Simulation summary

- SiH(CH₃)₃ adsorbed on the Mo(110) surface: detailed balance with unit sticking on optB88-vdW//rev-vdW-DF2 (remark: the same calculation in rev-vdW-DF2 missed its lab check on binding energies; some starts fell apart, so it may be short-lived) log10 of the desorption rate constant in s⁻¹ (200 °C) 10.8, log10 of the desorption rate constant in s⁻¹ (300 °C) 11.6, log10 of the desorption rate constant in s⁻¹ (400 °C) 12.1
- Mo(C6H6)2 adsorbed on Si-terminated hexagonal MoSi2(10-11): detailed balance with unit sticking on rev-vdW-DF2 (remark: this method missed its lab check on binding energies) log10 of the desorption rate constant in s⁻¹ (200 °C) 4.3, log10 of the desorption rate constant in s⁻¹ (300 °C) 6.3, log10 of the desorption rate constant in s⁻¹ (400 °C) 7.7
- HCN adsorbed on Ru(10-11): detailed balance with unit sticking on RPBE//rev-vdW-DF2 (remark: the same calculation in rev-vdW-DF2 missed its lab check on binding energies) log10 of the desorption rate constant in s⁻¹ (200 °C) 0.3, log10 of the desorption rate constant in s⁻¹ (300 °C) 3.2, log10 of the desorption rate constant in s⁻¹ (400 °C) 5.2